r2SCAN run on WNiIrRh (#119) finished: density ρ = 16.48 g/cc, average nearest-neighbor distance = 2.657 Å, unit-cell parameter a = 3.841 Å, lattice parameter c = 7.342 Å, average Ni-site bond length (12 nearest neighbors) = 2.677 Å
r2SCAN run on La2Co4Sb3As (#38) finished: density ρ = 8.054 g/cc, average nearest-neighbor distance = 2.574 Å, unit-cell parameter a = 6.100 Å, unit-cell parameter b = 6.093 Å, lattice parameter c = 10.58 Å, mean bond length at the As site for 4-fold coordination = 2.317 Å
PBEsol run on Ag2FePbS4 (#42) finished: density ρ = 5.633 g/cc, average nearest-neighbor distance = 2.307 Å, unit-cell parameter a = 7.797 Å, unit-cell parameter b = 8.459 Å, lattice parameter c = 10.85 Å, average Pb-site bond length (4 nearest neighbors) = 2.741 Å
HSE06 run on LiVCoAl (F-43m), +2.4% biaxial strain in the (001) plane finished: density ρ = 5.029 g/cc, average nearest-neighbor distance = 2.490 Å, shortest Co–X distance (X in the first shell) = 2.490 Å, longest Co–neighbour distance in the first coordination sphere = 2.490 Å, εzz (z normal to the (001) plane) = -1.597 %
r2SCAN run on CaMg2Te3 (#63) finished: density ρ = 3.800 g/cc, average nearest-neighbor distance = 2.853 Å, unit-cell parameter a = 15.06 Å, unit-cell parameter b = 8.741 Å, lattice parameter c = 6.258 Å, mean bond length at the Mg site for 4-fold coordination = 2.896 Å
PBEsol run on Cd3SSe2 (#36) finished: density ρ = 5.418 g/cc, lattice parameter c = 6.914 Å, average Cd-site bond length (4 nearest neighbors) = 2.597 Å
r2SCAN+D3(BJ) run on MgZn2Cl6 (#12) finished: density ρ = 3.174 g/cc, average nearest-neighbor distance = 2.459 Å, unit-cell parameter a = 15.54 Å, unit-cell parameter b = 3.565 Å, lattice parameter c = 7.139 Å, conventional unit-cell parameter β = 103.4 deg
PBEsol run on Al3InSe4 (Pm-3m), +1.6% uniaxial strain along [110] finished: density ρ = 5.025 g/cc, average nearest-neighbor distance = 2.753 Å, shortest Al–X distance (X in the first shell) = 2.753 Å, longest Al–neighbour distance in the first coordination sphere = 2.771 Å, average strain perpendicular to the loading direction = -0.654 %
r2SCAN run on AuIn5S4Se4 (#111) finished: density ρ = 5.285 g/cc, average nearest-neighbor distance = 2.538 Å, unit-cell parameter a = 5.749 Å, lattice parameter c = 11.55 Å, average Au-site bond length (4 nearest neighbors) = 2.615 Å
r2SCAN run on Au4Zn3 (#139) finished: density ρ = 14.35 g/cc, average nearest-neighbor distance = 2.694 Å, unit-cell parameter a = 3.394 Å, lattice parameter c = 19.77 Å, average Zn-site bond length (10 nearest neighbors) = 2.769 Å
r2SCAN run on zincblende MgTe, +1% uniaxial deformation along [110] finished: density ρ = 3.730 g/cc, average nearest-neighbor distance = 2.798 Å, shortest Te–X distance (X in the first shell) = 2.798 Å, longest Te–neighbour distance in the first coordination sphere = 2.803 Å, average strain perpendicular to the loading direction = -0.333 %; vs experimental value: unstrained MgTe (wurtzite, P63mc): density = 3.85 g/cm³
r2SCAN run on La4Ir4NiPd (#12) finished: density ρ = 11.55 g/cc, average nearest-neighbor distance = 2.713 Å, unit-cell parameter a = 9.634 Å, unit-cell parameter b = 5.645 Å, lattice parameter c = 8.895 Å, conventional unit-cell parameter β = 117.7 deg
r2SCAN run on hexagonal VB2 finished: density ρ = 5.181 g/cc, average nearest-neighbor distance = 1.912 Å, unit-cell parameter a = 2.985 Å, lattice parameter c = 3.013 Å, mean bond length at the V site for 12-fold coordination = 2.289 Å; vs experimental value: density = 5.1 g/cm³ (hexagonal, X-ray), a = 3.01, c = 3.07 Å (C32)
r2SCAN run on MoPt (#187) finished: density ρ = 15.86 g/cc, average nearest-neighbor distance = 2.772 Å, unit-cell parameter a = 2.794 Å, lattice parameter c = 4.509 Å, average Pt-site bond length (12 nearest neighbors) = 2.783 Å; vs experimental value: MoPt (phase not stated): density = 15.7 g/cm³ (approximate)
PBEsol run on SnO2 (#154) finished: density ρ = 5.071 g/cc, average nearest-neighbor distance = 1.957 Å, unit-cell parameter a = 5.228 Å, lattice parameter c = 6.256 Å, average Sn-site bond length (4 nearest neighbors) = 1.963 Å; vs experimental value: SnO2 (P42/mnm): density = 6.95 g/cm³ (298 K)
PBEsol run on Pd4NiAu (#123) finished: density ρ = 13.17 g/cc, average nearest-neighbor distance = 2.657 Å, unit-cell parameter a = 2.756 Å, lattice parameter c = 11.31 Å, average Pd-site bond length (12 nearest neighbors) = 2.735 Å